Q: What does r2SCAN with HSE06 band edges give for a native Nb interstitial in scheelite-type DyNbO4 (Δμ at the growth limit of lowest defect ΔH_f)?
A: The formation energy with Fermi level at valence band top (charge +5) is -13.64 eV, the formation energy with Fermi level at valence band top (charge +4) is -10.54 eV, the formation energy with Fermi level at valence band top (charge +3) is -7.66 eV, the formation energy with Fermi level at valence band top (charge +2) is -4.37 eV, the formation energy with Fermi level at valence band top (charge +1) is -0.92 eV and the formation energy with Fermi level at valence band top (charge 0) is 3.44 eV.

Q: What does r2SCAN with HSE06 band edges give for a Cl-for-O substitution in magnesium cadmium oxide (MgCd3O4) [Pmmm] (2s (0.5, 0, 0.22), growth limit minimizing the defect's ΔH_f) (remark: further charges may be stable)?
A: The formation energy with Fermi level at valence band top (charge +1) is -0.34 eV and the formation energy with Fermi level at valence band top (charge 0) is 0.94 eV.

Q: What does r2SCAN with HSE06 band edges give for Zr on the Ge site in scheelite ZrGeO4 (Δμ at the growth limit of lowest defect ΔH_f) (remark: further charges may be stable)?
A: The formation energy with Fermi level at valence band top (charge 0) is 0.54 eV.

Task: estimate the r2SCAN with HSE06 band edges result for a native Ba interstitial in barium yttrium oxide (BaY2O4) [Pnma] (Δμ at the growth limit of lowest defect ΔH_f).
Answer: formation energy with Fermi level at valence band top (charge +2) -1.31 eV

Task: estimate the r2SCAN with HSE06 band edges result for a C-for-O substitution in orthorhombic-II HfO2 (Wyckoff position 4c at (0.48, 0.25, 0.84), growth conditions giving the defect its lowest formation energy).
Answer: formation energy with Fermi level at valence band top (charge +2) -1.53 eV

Q: What does r2SCAN+rVV10 with HSE06 band edges give for the H interstitial in NbOF3 [Cmcm] (Δμ at the growth limit of lowest defect ΔH_f)?
A: The formation energy with Fermi level at valence band top (charge 0) is 0.97 eV.

Q: What does r2SCAN with HSE06 band edges give for a W-for-Nb substitution in bismuth niobium oxide (Bi7Nb3O18) [P1] (1a site, fractional coordinates 0.83, 0.64, 0.79, growth limit where the defect forms most readily) (remark: further charges may be stable)?
A: The formation energy with Fermi level at valence band top (charge +1) is -1.86 eV.

Task: estimate the r2SCAN with HSE06 band edges result for Cd on Cu's site in Cu2CdSiSe4 [Pmn21] (in the growth that favours it most) (remark: further charges may be stable).
Answer: formation energy with Fermi level at valence band top (charge -1) 3.75 eV

Task: estimate the r2SCAN with HSE06 band edges result for W on the Zr site in orthorhombic Zr2WO4(PO4)2 (Δμ at the growth limit of lowest defect ΔH_f).
Answer: formation energy with Fermi level at valence band top (charge +2) -4.58 eV, formation energy with Fermi level at valence band top (charge +1) -1.80 eV, formation energy with Fermi level at valence band top (charge 0) 1.88 eV, formation energy with Fermi level at valence band top (charge -1) 6.37 eV and formation energy with Fermi level at valence band top (charge -2) 11.72 eV

Task: estimate the r2SCAN with HSE06 band edges result for a native Ca interstitial in strontium calcium oxide (SrCa5O6) [C2/m] (Δμ at the growth limit of lowest defect ΔH_f) (remark: further charges may be stable).
Answer: formation energy with Fermi level at valence band top (charge +2) -2.00 eV and formation energy with Fermi level at valence band top (charge +1) 3.07 eV

Task: estimate the r2SCAN with HSE06 band edges result for a Ho-for-Na substitution in Na4MgTeO6 [C2] (Wyckoff position 2b at (0, 0.16, 0.5), most favourable chemical potential limit for the defect) (remark: further charges may be stable).
Answer: formation energy with Fermi level at valence band top (charge +1) -0.55 eV

Task: estimate the r2SCAN with HSE06 band edges result for a Nb-for-Zr substitution in Zr3SiO8 [I-42m] (4d (0, 0.5, 0.25), growth limit minimizing the defect's ΔH_f).
Answer: formation energy with Fermi level at valence band top (charge +1) -3.59 eV, formation energy with Fermi level at valence band top (charge 0) 0.47 eV and formation energy with Fermi level at valence band top (charge -1) 5.04 eV

Task: estimate the r2SCAN with HSE06 band edges result for Nb vacancy in Sr2GaNbO6 [I4/m] (in the growth that favours it most).
Answer: formation energy with Fermi level at valence band top (charge +3) 1.72 eV, formation energy with Fermi level at valence band top (charge +2) 2.98 eV, formation energy with Fermi level at valence band top (charge 0) 6.36 eV, formation energy with Fermi level at valence band top (charge -1) 8.06 eV, formation energy with Fermi level at valence band top (charge -2) 10.09 eV and formation energy with Fermi level at valence band top (charge -3) 12.33 eV

Task: estimate the r2SCAN+rVV10 with HSE06 band edges result for a Gd-for-Pd substitution in Pd(NO3)2 [P21/c] (chemical potentials set by the host's decomposition products).
Answer: formation energy with Fermi level at valence band top (charge +1) 0.76 eV, formation energy with Fermi level at valence band top (charge 0) 2.67 eV and formation energy with Fermi level at valence band top (charge -1) 5.15 eV

Task: estimate the r2SCAN with HSE06 band edges result for interstitial O in Mg2Ge3O8 [C2/m] (in the growth that favours it most).
Answer: formation energy with Fermi level at valence band top (charge +2) 0.81 eV

Task: estimate the r2SCAN with HSE06 band edges result for Cl on O's site in BaSi4O9 [P-6c2] (site 12l at 0.11 0.44 0.11, in the growth that favours it most).
Answer: formation energy with Fermi level at valence band top (charge +1) -0.77 eV